Calculated properties

According to HSE06, BaAg2S2 in P-3m1 has a calculated E_g^dir of 1.96 eV. According to r2SCAN+D4, HSF in P2_1 has a cell volume per atom of 12 Å³ per atom. At the r²SCAN level, TaBe4C3 in R-3m shows a cell volume per atom of 8 Å³ per atom. According to r2SCAN+rVV10, MgAl2Se4 in I-4 has a cell volume per atom of 25 Å³ per atom. According to r²SCAN, RbHfOF3 in P2_1/m has a density ρ of 7.06 g/cm3 and an atomisation energy per atom of 5.67 eV/atom. According to PBEsol, orthorhombic TiNiSi has an average linear CTE at room temperature from full quasi-harmonic PBEsol calculations of 8.6 ppm/K and a proportion of the positive thermal expansion contribution cancelled by negative-Grüneisen phonons at room temperature in PBEsol of 0.0 %. According to HSE06, CsNa2VO4 in I-42m has a calculated E_g^dir of 5.39 eV. According to r²SCAN, Li6SrON2 in P-3m1 has a density ρ of 2.83 g/cm3 and an atomisation energy per atom of 3.27 eV/atom. At the PBE level, Be7B3O7N3 in Pmm2 shows a rigidity modulus of 198 GPa and an E of 470 GPa. According to r2SCAN with spin-orbit coupling, self-consistent, Ca3AgRuO6 in R-3c has a magnetic anisotropy energy density K calculated self-consistently with r²SCAN of 2.64 MJ/m³ and a MAE per magnetic atom (r2SCAN, self-consistent) of 2.305 meV. At the r2SCAN+U level, FeTiO3 in C2/c shows a density ρ of 4.62 g/cm3. Measurements on FeTiO3 (ilmenite, R-3) find a density of 4.72 g/cm³ (from specific gravity). According to rev-vdW-DF2, Ac2SnI2 in R-3m has a density ρ of 6.31 g/cm3 and an energy above the convex hull of competing phases of 3 meV atom⁻¹.